Simulation summary

Q: What does bond-order (force field) give for zinc-blende CdTe in F-43m (+1.6% uniaxial strain along [110], other dimensions held)?
A: The strain-induced change in total energy is 1.621 meV per atom and the uniaxial stress σ (positive in tension) is 0.945 GPa.

Task: estimate the BEEF-vdW result for hafnium(IV) oxide (HfO₂) in Pca2₁, No. 29 (+1.2% [100]/[010] shear strain).
Answer: strain-induced change in total energy 0.608 meV per atom and shear stress component 1.462 GPa

Q: What does DFT-PBEsol give for Bi₂Na₂O₂SSe in P4mm, No. 99 (-0.75% [001] uniaxial strain)?
A: The strain-induced change in total energy is 0.236 meV per atom and the uniaxial stress σ (positive in tension) is -0.533 GPa.

Q: What does DFT-r2SCAN give for Cd₇MgSSe₇ in P3m1, No. 156 ((0001) plane strained biaxially by -0.5%)?
A: The strain-induced change in total energy is 0.363 meV per atom and the average in-plane stress (σ_xx + σ_yy)/2 (tensile > 0) is -0.419 GPa.

Task: estimate the DFT-PBEsol result for AlIn₃As₂Sb₂ in P3m1, No. 156 (+1% [0001] uniaxial strain).
Answer: strain-induced change in total energy 0.825 meV per atom and uniaxial stress σ (positive in tension) 0.885 GPa

Task: estimate the CHGNet 0.3.0 (machine-learned potential) result for Pb₂SeTe in R3̄m, No. 166 ((0001) plane strained biaxially by +3%).
Answer: strain-induced change in total energy 3.213 meV per atom and average in-plane stress (σ_xx + σ_yy)/2 (tensile > 0) 0.556 GPa

Q: What does rVV10 give for TeSe₂ in C2, No. 5 (-2% [010] uniaxial strain) (remark: doubtful: it relaxed to a cell whose proportions differ from the given one's by over 8%)?
A: The strain-induced change in total energy is 0.949 meV per atom and the uniaxial stress σ (positive in tension) is -0.512 GPa.

Q: What does MS-PBEl give for GaNiTa in F4̄3m, No. 216 ((001) plane strained biaxially by -1%)?
A: The strain-induced change in total energy is 3.597 meV per atom and the average in-plane stress (σ_xx + σ_yy)/2 (tensile > 0) is -3.551 GPa.

Task: estimate the GFN1-xTB (tight binding) result for In5GaP5As in P3m1 (+1% biaxial strain in the (11-20) plane).
Answer: strain-induced change in total energy 1.720 meV per atom and average in-plane stress (σ_xx + σ_yy)/2 (tensile > 0) 1.090 GPa

Q: What does DFT (LDA) give for zirconium orthogermanate (ZrGeO₄) in Cmmm, No. 65 ((010) plane strained biaxially by -1.5%)?
A: The strain-induced change in total energy is 10.79 meV per atom and the average in-plane stress (σ_xx + σ_yy)/2 (tensile > 0) is -10.90 GPa.

Task: estimate the EAM (force field) result for CuAl2-type Ta2Ni in I4/mcm (+3% biaxial strain in the (001) plane, other dimensions held).
Answer: strain-induced change in total energy 34.37 meV per atom and average in-plane stress (σ_xx + σ_yy)/2 (tensile > 0) 11.32 GPa

Q: What does DFT (LDA) give for gamma-dimagnesium silicate (+3% uniaxial deformation along [111], cell otherwise fixed)?
A: The strain-induced change in total energy is 8.731 meV per atom and the uniaxial stress σ (positive in tension) is 10.72 GPa.

Q: What does DFT-PBEsol give for rhombohedral lanthanum iron oxide ((0001) plane strained biaxially by -1.2%) (remark: doubtful)?
A: The strain-induced change in total energy is 2.839 meV per atom and the average in-plane stress (σ_xx + σ_yy)/2 (tensile > 0) is -3.377 GPa.

Q: What does DFT (LDA) give for TiGeO₄ in I4̄m2, No. 119 ((001) plane strained biaxially by -2%)?
A: The strain-induced change in total energy is 8.213 meV per atom and the average in-plane stress (σ_xx + σ_yy)/2 (tensile > 0) is -6.106 GPa.

Task: estimate the BEEF-vdW result for RbHS in Cmcm (-2% biaxial strain in the (001) plane).
Answer: strain-induced change in total energy 1.825 meV per atom and average in-plane stress (σ_xx + σ_yy)/2 (tensile > 0) -0.457 GPa

Task: estimate the r2SCAN-L result for InAl3P3Sb in Pmm2 (+3% biaxial strain in the (001) plane, other dimensions held).
Answer: strain-induced change in total energy 19.71 meV per atom and average in-plane stress (σ_xx + σ_yy)/2 (tensile > 0) 4.393 GPa

Task: estimate the DFT-HSE06 result for zinc-blende mercury(II) selenide ((111) plane strained biaxially by -2%).
Answer: strain-induced change in total energy 7.053 meV per atom and average in-plane stress (σ_xx + σ_yy)/2 (tensile > 0) -1.785 GPa

Q: What does DFT-PBEsol give for AuAsO₂ in P2₁/m, No. 11 ((001) plane strained biaxially by -0.8%)?
A: The strain-induced change in total energy is 0.383 meV per atom and the average in-plane stress (σ_xx + σ_yy)/2 (tensile > 0) is -0.550 GPa.

Q: What does SevenNet-0 (machine-learned potential) give for Lu₂MgGeO₆ in R3, No. 146 ((0001) plane strained biaxially by -2.4%)?
A: The strain-induced change in total energy is 14.71 meV per atom and the average in-plane stress (σ_xx + σ_yy)/2 (tensile > 0) is -8.678 GPa.

Task: estimate the DFT-PBEsol result for LuCuO2 in P63/mmc (-0.5% biaxial strain in the (10-10) plane).
Answer: strain-induced change in total energy 0.646 meV per atom and average in-plane stress (σ_xx + σ_yy)/2 (tensile > 0) -1.455 GPa

Q: What does GFN1-xTB (tight binding) give for Al₃GaAs₂PSb in Pm, No. 6 ((001) plane strained biaxially by +0.5%)?
A: The strain-induced change in total energy is 0.466 meV per atom and the average in-plane stress (σ_xx + σ_yy)/2 (tensile > 0) is 0.633 GPa.

Task: estimate the MACE-MPA-0 (machine-learned potential) result for Al₄InP₅ in Imm2, No. 44 (+2.25% [100]/[001] shear strain).
Answer: strain-induced change in total energy 1.970 meV per atom and shear stress component 1.286 GPa

Q: What does EAM (force field) give for Au₂Pd₃Zr in Cmmm, No. 65 (+2% biaxial strain parallel to (001), zero out-of-plane strain)?
A: The strain-induced change in total energy is 11.70 meV per atom and the average in-plane stress (σ_xx + σ_yy)/2 (tensile > 0) is 5.229 GPa.

Task: estimate the DFT-r2SCAN result for KRb₂CsH₄ in P4/mmm, No. 123 ((001) plane strained biaxially by -3%).
Answer: strain-induced change in total energy 5.214 meV per atom and average in-plane stress (σ_xx + σ_yy)/2 (tensile > 0) -1.082 GPa